| Crystal | Space group | System | Method | Remark | Result |
|---|---|---|---|---|---|
| hexagonal Hf | P6₃/mmc | interstitial Cu (Cuᵢ) diffusion | r2SCAN | - | m_Cu at the TS 0.0 Bohr magnetons; saddle-point relaxation volume 18.0 Å³; shortest Cu-Hf interatomic distance at the saddle point 2.32 Å |
| ZnO | P63mc | Cu on Zn's site at the I1 stacking fault on (0001), charge -1 | r2SCAN | the charge may not stay on the guest | magnetic moment of Cu at the site nearest the fault plane 0.29 Bohr magnetons; m_Cu away from the fault (bulk-like site) 0.32 Bohr magnetons |
| MoSi2 | I4/mmm | Cu migration by the interstitial mechanism | r2SCAN | - | m_Cu at the TS 0.0 Bohr magnetons; saddle-point relaxation volume 20.4 Å³; shortest Cu-Si interatomic distance at the saddle point 1.97 Å; shortest Cu-Mo interatomic distance at the saddle point 2.23 Å |
| hexagonal V₂AlC | P6₃/mmc | interstitial Cu (Cuᵢ) diffusion | r2SCAN | - | m_Cu at the TS 0.0 Bohr magnetons; saddle-point relaxation volume 12.8 Å³; shortest Cu-Al interatomic distance at the saddle point 2.12 Å; shortest Cu-V interatomic distance at the saddle point 2.42 Å |